Calculated properties

trigonal NaAcRuH₆ (P3m1, No. 156) by r2SCAN -> calculated least direct gap with spin-orbit coupling 1.57 eV
titanium niobium nitride (TiNb$_3$N$_4$) (Pm$\bar{3}$m, cubic) by r2SCAN -> reflectance (450 nm) 80 %, reflectance (550 nm) 89 %, reflectance (633 nm) 90 %, reflectance (650 nm) 90 %
intermetallic Y$_3$Sc$_2$In$_3$ (Immm, orthorhombic) by r2SCAN -> absorption of a small sphere in water (400 to 700 nm) 16 μm²/μm³, absorption of a small sphere in water (700 to 1350 nm) 4.9 μm²/μm³
TlMnFeCl6 (P312) by HSE06 -> sizes of the largest moments within atomic spheres (Mn) 4.48 μB, sizes of the largest moments within atomic spheres (Fe) 4.11 μB
Cu2ZnTiS4 (I-42m) by r2SCAN -> bulk modulus 84 GPa
lanthanum aluminum silicide (La$_3$Al$_4$Si$_4$) (Immm, orthorhombic) by r2SCAN -> interband ε2 (0.5 eV) 104, interband ε2 (0.75 eV) 54, interband ε2 (1 eV) 42, interband ε2 (1.25 eV) 38, interband ε2 (1.5 eV) 25, interband ε2 (2 eV) 15
intermetallic LaRhPtAl$_2$ (P4/nmm, tetragonal) by r2SCAN -> states at the Fermi level per eV per atom of its element (La 5d) 0.80, states at the Fermi level per eV per atom of its element (La 4f) 0.075, states at the Fermi level per eV per atom of its element (Rh 4d) 0.21, states at the Fermi level per eV per atom of its element (Pt 5d) 0.22, states at the Fermi level per eV per atom of its element (Al 3p) 0.45
zinc palladium fluoride (Zn$_2$PdF$_8$) (C2/m, monoclinic) by r2SCAN -> electron density of states mass 8.8 m_e, effective density of conduction states at 300 K 6.5e+20 per cm³, distance to the next conduction band 0.13 eV, hole mass 3.9 m_e, hole density of states mass 4.3 m_e, effective density of valence states at 300 K 2.2e+20 per cm³